First-principles data

* Co6WNb (space group P-6m2, No. 187): MACE-MPA-0 (machine-learned potential) min. optical phonon freq. at Γ (imag. as negative) 107.1 cm⁻¹
* platinum disulfide (PtS2) (space group P-3m1, No. 164): PBE+D3(BJ) min. optical phonon freq. at Γ (imag. as negative) 295.1 cm⁻¹
* AlAgNiRu (space group F-43m, No. 216): GGA-PBE min. optical phonon freq. at Γ (imag. as negative) 155.3 cm⁻¹
* rock-salt hafnium nitride, uniaxial strain ε = -1% along [001]: SevenNet-0 (machine-learned potential) min. optical phonon freq. at Γ (imag. as negative) 340.1 cm⁻¹